First-principles data

| Formula | Space group | Case | Theory | Result |
|---|---|---|---|---|
| cubic RbPbCl3 | - | - | r2SCAN+rVV10 | V/N 35 Å³ per atom |
| sodium copper sulfide NaCu4S4 | P-3m1, #164 | - | isotropic Eliashberg theory in PBEsol | superconducting critical temperature Tc from the isotropic Eliashberg equations 0.0 K |
| barium copper bromide BaCuBr3 | Cc, #9 | - | DD-r2SCANH with spin-orbit coupling | bandgap difference (lowest direct − fundamental, DD-r2SCANH) 0.00 eV |
| HgTh2N2 | I4/mmm | - | DFT-r2SCAN | formation energy per atom -1.5 eV atom⁻¹ |
| Hg6(PF6)Te4F3 | R3, #146 | - | DFT-r2SCAN | V/N 30 Å³ per atom |
| rhombohedral KIO3 | - | - | at 0 K, r2SCAN | maximum clamped Pockels coefficient r^S 10.35 pm/V; clamped Pockels figure of merit n³r maximised over direction 63.9 pm/V; maximum clamped n³r/ε (ε along the applied field) 7.17 pm/V |
| Zr2SnN | P63/mmc | wavelength: 633, thickness: 10 | r2SCAN+rVV10, for the best-conducting or the mean polarisation | lowest plasmon energy ħω_p (highest-conductivity or averaged polarization) 14.80 eV |
| Li2CaAs2 | I4/mmm | - | DFT-r2SCAN | V/N 19 Å³ per atom |
| KRu2P2 | I4/mmm | - | DFT-r2SCAN | maximum zone-center phonon frequency without the nonanalytic correction 380 cm⁻¹; lowest optical phonon frequency 97 cm⁻¹; RMS phonon frequency 254 cm⁻¹ |
| sodium tin bromide NaSn2Br5 | P2_1/m, #11 | - | r2SCAN+rVV10 | calculated VBM–CBM gap 2.5 eV |
| Li3BiBrCl5 | P1 | - | DFT-HSE06 | calculated VBM–CBM gap 4.7 eV |
| Hg3ZrTe2Br6 | R-3m | - | G0W0@r2SCAN | calculated difference between the direct and fundamental G0W0 band gaps without excitonic effects 0.05 eV |
| Ga2Te11(NH2)2 | P1, #1 | - | HSE06+D3 | V/N 24 Å³ per atom |
| NaAlPo2 | I4/mcm | - | r2SCAN+rVV10 | net magnetic moment μ 0.0 μ_B/atom |
| (HF)4(ClF) | P1 | - | r2SCAN+D4 | V/N 13 Å³ per atom |
| platinum gallium phosphide Pt5GaP | P4/mmm, #123 | - | DFT-r2SCAN | formation energy per atom -0.5 eV atom⁻¹ |
| RbMnS2 | C2/c | - | r2SCAN+rVV10 | net magnetic moment μ 0.0 μ_B/atom |
| CoVO4 | Cmmm | - | DFT-HSE06 | net magnetic moment μ 0.0 μ_B/atom |
| H2Si2O | Pmmn, #59 | - | DFT-HSE06 | calculated minimum direct band gap 1.54 eV |
| strontium magnesium arsenide SrMg5As4 | P-3m1, #164 | - | DFT-r2SCAN | formation energy per atom -1.0 eV atom⁻¹ |
| Hf2ZrN3I3 | Pmmn | - | r2SCAN+rVV10 | net magnetic moment μ 0.0 μ_B/atom |
| sodium barium bismuth oxide NaBa2BiO | P4/mmm, #123 | - | r2SCAN+rVV10 | calculated VBM–CBM gap 0.1 eV |
| intermetallic Ti2VAu | P4_2/mmc, #131 | wavelength: 633, thickness: 10 | DFT-r2SCAN | metric chroma (C*) 7; solar absorptance αs (flat surface) 33 %; luminous transmittance in daylight (10 nm film) 18 %; bandwidth of hyperbolic dispersion 0.00 eV; 633 nm reflectivity contrast between light polarizations 9 points; volume-normalized absorption cross-section of a small spherical particle in water, averaged over λ = 400–700 nm 14.7 μm² per μm³ |
| RbAc2CuSe4 | Cmcm | - | DFT-r2SCAN | V/N 32 Å³ per atom |